Within DFT-HSE06, BiVNb2 [P4/mmm] is found to have a computed band gap of 0.0 eV.
Within DFT-r2SCAN, Cd8S6TeSe [Pm] is found to have a computed smallest direct gap of 1.382 eV.